We ran r²SCAN on Al3CaMgPSi3Sr (space group No. 6) and found that its modulus of elasticity in shear is 48 GPa and its E is 116 GPa.

We ran GGA-PBEsol on Al3LiSi6 (space group No. 51) and found that its modulus of elasticity in shear is 45 GPa and its E is 115 GPa.